DFT results

alpha-quartz SiO2 (space group P3221), Se on O's site, charge -1, spin 1/2, about C1 symmetry, nucleus: Si with 3 O at 1.67 to 1.69 Å and 1 Se at 2.43 Å, with the most spin by PBEsol on HSE06 geometries (remark: this charge is never the stable one; the isotropic part lacks core polarization) => A_iso(²⁹Si) -939 MHz, anisotropic HF interaction constant b for ²⁹Si (defined by A∥ = a + 2b) -31.5 MHz
Cl replacing one Rh atom at a depth of 3.3 Å in Si-terminated RhSi(011) (MnP structure), axes b < a < c, Cl relaxes off the site by RPBE on rescaled rev-vdW-DF2 geometries (remark: the same calculation in rev-vdW-DF2 missed its lab check on pure metals; a whole plane shifted sideways, so it may depend on the slab's size) => reaction energy for substituting Cl for Rh, consuming HCl(g) and yielding ½ H₂(g) and Rh(s) 4.93 eV
pristine molybdenum (110) substrate, Ti atom (in ClTi; bonded to Cl, and to 4 Mo of the surface) of the adsorbed product of the step TiCl2* → TiCl* + Cl* (earlier: TiCl4 dissociates at its bond to Cl, then the fragment gives Cl to the face), coverage 0.89 per nm² by r²SCAN ΔSCF on r²SCAN+rVV10 geometries (remark: its lab check passed, but had no case like this; its calibration, in a metal, may not carry over; the product may have lower forms; less sure for a transition metal in a compound) => Ti 2p3/2 binding energy (referenced to the Fermi level, calibrated to one measured line) 453.86 eV
WC-type niobium(III) nitride by r²SCAN + Boltzmann transport with electron-phonon scattering (remark: this method missed its lab check on Hall coefficients for a constant mean free path) => ordinary R_H (B ∥ a, B → 0, 295 K) 129 ×10⁻¹⁰ m³/C, low-field ordinary Hall coefficient R_H at 295 K for B ∥ c 95.2 ×10⁻¹⁰ m³/C, directionally averaged low-field Hall coefficient R_0 at T = 295 K 118 ×10⁻¹⁰ m³/C, 295 K Hall mobility calculated from directional means (phonon scattering only) 290 cm²/Vs
gaseous Rh(Me-amd)(CO)⁺, cation of: carbonyl(N,N'-dimethylacetamidinato)rhodium by ωB97M-V//ωB97X-D3(BJ) => ground-state spin multiplicity (2S + 1) 2
hydrogen-covered Si₀.₂₅Ge₀.₇₅ (001) surface with 2×1 periodicity, apart from the reaction site, reaction Ge2H6(g) → GeH3* + GeH3* (dissociative adsorption) at the two atoms of one dimer (bare Si and bare Si), 2.51 nm² cell by transition-state theory on rev-vdW-DF2//r²SCAN+rVV10 (remark: r2SCAN+rVV10 missed its lab check on barriers; a lower path may exist; one random arrangement of the alloy) => log₁₀ of the rate of crossing the barrier from the gas, per free site, in s⁻¹, at p = 1 Torr and T = 300 °C 0.1, log₁₀ of the rate of crossing the barrier from the gas, per free site, in s⁻¹, at p = 1 Torr and T = 400 °C 0.3, log₁₀ of the rate of crossing the barrier from the gas, per free site, in s⁻¹, at p = 1 Torr and T = 500 °C 0.5, common logarithm of the rate constant in s⁻¹ for the adsorbed reactant to cross the barrier at 300 °C 7.2, common logarithm of the rate constant in s⁻¹ for the adsorbed reactant to cross the barrier at 400 °C 8.0, common logarithm of the rate constant in s⁻¹ for the adsorbed reactant to cross the barrier at 500 °C 8.5
the gas-phase reaction ZnCl(NHiPr) → ZnCl + NHiPr by PBE0-D3(BJ) (remark: not checked against measurements) => reaction enthalpy for bond cleavage at 298 K 301.4 kJ/mol, ΔS_rxn at 298 K and 1 bar 167 J/(mol K)
Si (space group Fd-3m), interstitial Cr at the perfect 60° dislocation, Burgers vector 1/2⟨110⟩, line along ⟨110⟩, glide plane (111), core structure: glide set, with a 5/7 ring and its core atoms paired along the line, one defect per 15.4 Å of line by HSE06 on r²SCAN geometries (remark: not checked against measurements) => stable q (core site, E_F − E_V = E_g/2) 1 e, thermodynamically stable defect charge state in bulk, midgap Fermi level 1 e
loss of one N(CH₃)₂ ligand from Al(N(CH₃)₂)2F* to form Al(N(CH₃)₂)F* and N(CH₃)₂* on aluminum-terminated Al₃Ti(110) by optB88-vdW//rev-vdW-DF2 (remark: this method puts whole depositions too far uphill) => ΔE_rxn (species adsorbed separately) 0.18 eV
GaP(001)-2×2:H, reaction GaCH3(g) + H* → GaH(CH3)* (insertion in a surface bond) at a surface P atom, one H on each dimer, 1.18 nm² cell by ωB97M-V//r²SCAN+rVV10 (remark: not checked against measurements) => E_a from the adsorbed state 0.82 eV, E_TS − E(separated reactants) 0.33 eV, reverse activation barrier E_a(rev) 1.81 eV
Σ27 (115)[1-10] symmetric tilt grain boundary in CsCl-type NiAl by PBEsol (remark: not checked against measurements) => W_sep 3.91 J/m²
2,2,6,6-tetramethyl-3,5-heptanedione (enol) adsorbed on β-Si3N4(0001) with 6.0 F and 6.0 NH per nm², coverage 0.67 per nm², intact by r²SCAN+rVV10 => Bader net charge on the adsorbed molecule or its fragments 0.03 e, change in vacuum level on adsorption -0.59 eV
gas-phase reaction AlH2(OtBu) → AlH(OtBu) + H by a collision-limit estimate on ωB97M(2)//PBE0-D3(BJ) (remark: not checked against measurements) => log10 of an upper bound on the high-pressure rate constant in s⁻¹ at 200 °C -22.3, log10 of an upper bound on the high-pressure rate constant in s⁻¹ at 300 °C -15.5, log10 of an upper bound on the high-pressure rate constant in s⁻¹ at 400 °C -10.7
amorphous In₂O₃ (a-In₂O₃), O atom (bonded to 4 In at 2.11 to 2.30 Å) (the higher in coupling of 2 such), defect-free, quenched sample 3 by HSE06 on r²SCAN geometries (remark: such values missed their lab check; a learned potential made the glass) => ¹⁷O quadrupolar coupling constant C_Q 2.43 MHz
Ru(cyclo[CCHCHCHCH])(CH₃)(CO)₂ on Ru(0001) by optB88-vdW//rev-vdW-DF2 (remark: the same calculation in rev-vdW-DF2 missed its lab check) => formation energy relative to Ru(s), CH₄(g), H₂O(g) and H₂(g) 6.84 eV
O vacancy near the interface of a-Al₂O₃ on In₂O₃(001) in the bixbyite (Ia-3) structure, 5.2 Å into the amorphous Al2O3 from interface 1, at a site bonded to 3 Al by r2SCAN (remark: one site in one model; shallow levels aren't counted; a nearby site is lower; a lower state of another sort isn't counted; a lower structure may be missing) => lowest-energy charge state throughout the gap of In₂O₃ (bixbyite) 2 e
gas-phase reaction CoCp(CO)2 → CoCp(CO) + CO by rev-vdW-DF2//PBE0-D3(BJ) (remark: the same calculation in ωB97M-V missed its lab check) => reaction enthalpy Δ_rH at T = 298 K 226.6 kJ/mol
gaseous LiF, name: lithium fluoride by CCSD(T)//ωB97X-D3(BJ) (remark: not checked against measurements) => IP_vert 11.53 eV, first adiabatic ionization energy 11.00 eV, vertical electron affinity 0.34 eV, anion vertical detachment energy 0.38 eV
180° domain wall on the (101̄0) plane in wurtzite ZnS, the zigzag inversion boundary IDB* by r²SCAN+rVV10 (remark: not checked against measurements) => wall energy 170.7 mJ/m², domain-wall motion barrier per unit wall area 250.1 mJ/m², zero-barrier field for rigid domain-wall motion at 0 K 25 MV/cm, polarization jump across the domain wall 128.5 μC/cm²
(In + V)-doped rutile TiO₂ (8-f.u. cell, Ti sites substituted with 1 In and 1 V), lowest arrangement found, stress-free, space group P1, the ideal rutile cell's axes a ≤ b by PBEsol (remark: the same calculation in r2SCAN+rVV10 missed its lab check; the cell is polar, so this may be a frozen ferroelectric's response; undoped rutile TiO2 comes out much too soft) => a-axis soft-mode frequency 87 1/cm, soft-mode frequency along the b axis 132 1/cm, frequency of the soft mode polarized along c 122 1/cm, ratio of the soft-mode dielectric strength to the ionic permittivity along a 0.14, proportion of the ionic dielectric response along b arising from the soft phonon 0.12, relative weight of the soft mode in the phonon part of the permittivity (E ∥ c) 0.15
amorphous Ga-Zn oxide (Ga:Zn = 5:1), Zn atom (neighbours O at 1.96, 1.97, 2.01 and 2.16 Å; nearest metal Zn at 2.86 Å; 5.07 Å from the defect) at an O vacancy holding two H (charge +1; as one H on metal and a hydroxyl; the missing O was bonded to 3 Ga; nearest metals Ga at 1.8 Å, Ga at 1.9 Å, Ga at 2.3 Å, Zn at 2.8 Å and Ga at 3.0 Å) by r2SCAN (remark: not checked against measurements; a learned potential made the glass; the isotropic part lacks core polarization; this form is never the stable one in HSE06) => isotropic ⁶⁷Zn hyperfine coupling constant 19.9 MHz, ⁶⁷Zn hyperfine coupling A_xx (smallest-magnitude principal value) 19.3 MHz, principal ⁶⁷Zn hyperfine coupling constant of intermediate magnitude 19.5 MHz, ⁶⁷Zn hyperfine tensor eigenvalue of greatest magnitude 21.0 MHz
Σ43 (335)[1-10] symmetric tilt grain boundary in fcc Al by PBEsol + Landauer transport (remark: the same calculation in r2SCAN missed its lab check) => areal resistance 0.295 fΩ m², average probability of electron reflection 30.4 %, Landauer conductance per unit area 1.032 ×10¹⁵ S/m²
P4mm BaTiO₃(001) ferroelectric capacitor with RuO₂-terminated SrRuO₃(001) top and bottom electrodes in short circuit, 17 cation planes thick, ending in BaO, cubic perovskite SrRuO3 strained to fit the film, abrupt single-domain model, with La in place of all the outermost cations at its top interface, polarized away from the top interface, planes counted from the interface that the polarization points away from by r²SCAN+rVV10 (remark: not checked against measurements) => out-of-plane polar off-centering of cations relative to anions in cation plane 1 -0.09 Å, out-of-plane polar off-centering of cations relative to anions in cation plane 2 0.14 Å, out-of-plane polar off-centering of cations relative to anions in cation plane 3 0.13 Å, out-of-plane polar off-centering of cations relative to anions in cation plane 4 0.12 Å, out-of-plane polar off-centering of cations relative to anions in cation plane 5 0.12 Å, out-of-plane polar off-centering of cations relative to anions in cation plane 6 0.13 Å
C dangling bond (backed by three Si, a C adatom over a second-layer C) with added H near the interface of SiO2 on the polar faces of 4H-SiC (model 2), 0.4 Å into the amorphous SiO2 from interface 1, the Si face, (0001), of 4H-SiC against SiO2 by HISS (remark: one site in one model; shallow levels aren't counted; a lower structure may be missing; the defect moves or rebonds away from this site) => stable charge state q at E_F = E_V (4H-SiC) 2 e, lowest-formation-energy charge state at the 4H-SiC conduction band minimum 0.00 e